Calculated properties

Within OFR2, orthorhombic InPSTe$_{2}$ (#44) (under 0.5 GPa pressure) (remark: doubtful) is found to have a DOS near E$_{F}$ (about ±0.2 eV) of 0.351 states/eV per atom.